Computed values

Task: estimate the DFT (PBEsol) result for tetragonal Nb3Au2 (#139) (+3% [001] uniaxial strain, lateral dimensions fixed).
Answer: density of states within about 0.2 eV of the Fermi level 0.708 states/eV per atom, energy relative to the unstrained cell 12.89 meV/atom and uniaxial stress, positive in tension 7.649 GPa

Task: estimate the SCAN result for CaMnO2 (P4/mmm) (remark: not the ground state).
Answer: magnetic moment 0.9 μB per atom

Q: What does BEEF-vdW give for tetragonal BaLi4GeSi2 (#123)?
A: The density of states within about 0.2 eV of the Fermi level is 0.542 states/eV per atom.

Task: estimate the PET-OMAD-S (machine-learned potential) result for tetragonal Sn5SSe3Te (#107) (+2% [001] uniaxial strain, lateral dimensions fixed).
Answer: energy relative to the unstrained cell 2.492 meV/atom and uniaxial stress, positive in tension 1.384 GPa